DFT results

dirubidium pentasulfide (Rb2S5) (space group C2)
functional: r2SCAN+rVV10
ΔE vs. competing phases: 27 meV per atom
crystal binding energy relative to isolated atoms: 3.15 eV/atom

Al2In2Ba (space group I4/mmm)
functional: r²SCAN
ΔE vs. competing phases: 6 meV per atom
crystal binding energy relative to isolated atoms: 3.20 eV/atom
total density of states (TDOS) at EF: 0.18 per eV per atom

Ca2YS3 (space group P-3m1)
functional: r²SCAN
ΔE vs. competing phases: 12 meV per atom
total density of states (TDOS) at EF: 0.21 per eV per atom

Zr2AsP (space group R-3m)
functional: r2SCAN+rVV10
ΔE vs. competing phases: 78 meV per atom
total density of states (TDOS) at EF: 0.43 per eV per atom

TiNd2O2Se3 (space group Cmcm)
functional: r²SCAN
ΔE vs. competing phases: 35 meV per atom

ZrAl3ZnN5 (space group R3m)
functional: r2SCAN+rVV10
ΔE vs. competing phases: 39 meV per atom

Co2LiO4 (space group P2/m)
functional: r²SCAN
ΔE vs. competing phases: 45 meV per atom

PtPdGe2Se2 (space group P2_1)
functional: r2SCAN+rVV10
ΔE vs. competing phases: 26 meV per atom
crystal binding energy relative to isolated atoms: 4.53 eV/atom